DFT results

At the r2SCAN meta-GGA level, a (112̄0)-oriented surface of SrGaSbO (P6₃mc) (SrGaSbO-terminated, with SrGaSbO beneath, from the bulk band edges) shows a conduction band minimum below the vacuum level of 2.49 eV.
At the r2SCAN meta-GGA level, a (010)-oriented surface of CuZnGaSe₃ (Cm) (CuZnGaSe₃-terminated, with CuZnGaSe₃ beneath, from the bulk band edges) shows a conduction band minimum below the vacuum level of 4.45 eV.
At the r2SCAN meta-GGA level, the (11-1) surface of LaAsO3 (P21/m) (ending in O over AsO, from the bulk band edges) shows a conduction band minimum below the vacuum level of 2.38 eV.
At the HSE06 hybrid DFT level, a (001)-oriented surface of barium metaphosphate (P2₁/c) (O-terminated, with P beneath, from the bulk band edges) shows a conduction band minimum below the vacuum level of 2.19 eV.
According to r2SCAN meta-GGA, a (010)-oriented surface of orthorhombic ruthenium ditelluride (Te-terminated, with Ru beneath, from the bulk band edges) has a conduction band minimum below the vacuum level of 4.16 eV.
At the r2SCAN+U level, a (120)-oriented surface of diiron trioxide (Pna2₁) (terminated by O (out of Fe₂O₄), with a half-occupied layer of O, a half-occupied layer of Fe₂O₂, a half-occupied layer of Fe₄O₄, a half-occupied layer of Fe₂O₂, a half-occupied layer of O, Fe, Fe₂O₃ (out of Fe₂O₄) and O beneath, from the bulk band edges) shows a conduction band minimum below the vacuum level of 4.90 eV. In experiments on Fe2O3 (α, R-3c), the electron affinity is 4.5 eV.
According to r2SCAN+rVV10, a (100)-oriented surface of C₆H₈CdI₂N₄ (C2/c) (H-terminated, with C beneath, from the bulk band edges) has a conduction band minimum below the vacuum level of 1.07 eV.
According to r2SCAN+U, the (100) surface of CoSb2O6 (P42/mnm) (ending in 3 O over CoSb2, from the bulk band edges) has a conduction band minimum below the vacuum level of 6.72 eV.